Simulation summary

Crystal; Space group; System; Theory; Mean Fermi velocity vF [×10⁵ m/s]
SrRu2P2; I4/mmm, tetragonal; r2SCAN-relaxed structure; PBEsol; 5.69